Calculated properties

Q: What does r2SCAN+D3(BJ) give for Bi2 Sb1 Te3 (P-3m1, no. 164) (uniaxially strained by -3% along [0001])?
A: The average lateral strain is 0.748 %.

Q: What does DFT-PBEsol give for ordered AgTe0.5S0.5 (Cmc2_1, no. 36)?
A: The average DOS within approximately ±0.2 eV of the Fermi level is 0.161 states/eV per atom, the G_VRH is 12.14 GPa, the isotropic Young's modulus in the Voigt–Reuss–Hill (VRH) scheme is 34.00 GPa, the polycrystalline Poisson's ratio ν (Hill average) is 0.400, the v_L (polycrystal) is 3.319 km s⁻¹ and the polycrystalline shear wave velocity is 1.356 km s⁻¹.

Q: What does DFT-PBEsol give for Hf2 Mn2 N1 (Cmmm, no. 65) (with the lattice vectors of Hf2Ti2N)?
A: The v_L (polycrystal) is 3.709 km s⁻¹, the polycrystalline shear wave velocity is 2.474 km s⁻¹ and the Debye temperature from elastic constants is 318.3 K.

Task: estimate the SCAN result for TaP2 (P6/mmm).
Answer: volume per atom 14.5 Å3/atom

Task: estimate the DFT-HSE06 result for In1 Pd2 Zr1 (P4/mmm, no. 123).
Answer: bulk modulus B_0 120 GPa

Task: estimate the DFT-PBEsol result for Co2Pt (Cmcm).
Answer: longest Co–neighbour distance in the first coordination sphere 2.742 Å

Task: estimate the DFT-r2SCAN result for Rb2K2Pb2SnSi (Amm2).
Answer: average DOS within approximately ±0.2 eV of the Fermi level 0.652 states/eV per atom

Task: estimate the GLLB-SC result for Al2 Mg2 Se5 (P-3m1, no. 164) (under 2 GPa pressure).
Answer: hole eff. mass (directional harmonic avg.) 0.724 m_e

Q: What does DFT-r2SCAN give for Al1 Co1 Cu1 (Imma, no. 74)?
A: The average DOS within approximately ±0.2 eV of the Fermi level is 0.436 states/eV per atom, the spin polarization near E_F is 8.57 % and the max. atomic spin moment m_s is 1.365 μB.

Task: estimate the DFT (LDA) result for In3 O4 V1 (Imm2, no. 44).
Answer: calculated energy band gap 1.06 eV

Task: estimate the DFT-HSE06 result for C1 La1 Mn2 Si2 Y1 (Cm, no. 8).
Answer: average DOS within approximately ±0.2 eV of the Fermi level 0.276 states/eV per atom

Q: What does RPA@r2SCAN give for SnSe2 (P63/mmc)?
A: The structural energy difference relative to the I4/mcm form is 99.54 meV atom⁻¹.

Task: estimate the DFT-PBEsol result for In6N3PAs2 (P3m1) (P3m1 order with 8% unlike pairs).
Answer: average DOS within approximately ±0.4 eV of the Fermi level 0.134 states/eV per atom and total energy with respect to the P3m1 configuration with 33% unlike-atom pairs -10.85 meV atom⁻¹

Task: estimate the DFT-PBEsol result for La2Mo2Al2C (C2/m).
Answer: volume per atom 20.0 Å3/atom

Task: estimate the DFT-r2SCAN result for Fe2 O9 Sr3 Zr1 (P4/mmm, no. 123).
Answer: average DOS within approximately ±0.4 eV of the Fermi level 0.116 states/eV per atom, spin polarization near E_F 43.39 % and max. atomic spin moment m_s 3.439 μB

Task: estimate the rev-vdW-DF2 result for InSbSSe2 (P3m1) (-0.5% uniaxial strain along [11-20]).
Answer: hole eff. mass (directional harmonic avg.) 0.436 m_e, median ħω of optical transitions 2.862 eV, elastic strain energy 0.123 meV atom⁻¹ and uniaxial stress (tension positive) -0.288 GPa

Task: estimate the DFT-r2SCAN result for Ge1 Ni1 Ru2 Si2 (P4/mmm, no. 123).
Answer: volume per atom 12.3 Å3/atom

Task: estimate the CAM-B3LYP result for tetragonal calcium titanate (uniaxially strained by -0.75% along [110]).
Answer: calculated lowest direct bandgap 6.916 eV
Experiment gives unstrained CaTiO3 (orthorhombic perovskite, Pnma) a smallest direct gap of 3.5 eV (Gamma-Gamma, approximate).

Q: What does DFT-PBEsol give for Ag2 Fe1 O6 Se2 (R-3m, no. 166) (remark: not the ground state)?
A: The volumetric mass density is 6.091 g/cm³, the avg. NN distance r_NN is 1.898 Å, the a is 5.563 Å, the c is 16.04 Å and the average distance from the Ag site to its 3 nearest neighbors is 2.496 Å.

Task: estimate the DFT-r2SCAN result for Br5 In2 K3 (I4/mmm, no. 139) (-3.6% equibiaxial strain in (100), other strain components zero).
Answer: hole eff. mass (directional harmonic avg.) 0.397 m_e, elastic strain energy 13.43 meV atom⁻¹ and mean in-plane stress σ_∥ (positive = tensile) -1.744 GPa

Q: What does DFT-PBEsol give for Ba2RhPdSn4 (Amm2) (+3% biaxial strain in the (100) plane)?
A: The calculated energy band gap is 0.00 eV.

Q: What does DFT-HSE06 give for Cu1 Fe3 (P6_3/mmc, no. 194)?
A: The calculated energy band gap is 0.00 eV.

Q: What does DFT-PBEsol give for Al2 Hf2 Ni3 Rh1 (P3m1, no. 156)?
A: The average DOS within approximately ±0.2 eV of the Fermi level is 0.613 states/eV per atom.

Q: What does PET-MAD-S 1.6 (machine-learned potential) give for La4 Zn3 (R-3, no. 148)?
A: The bulk modulus B_0 is 39 GPa.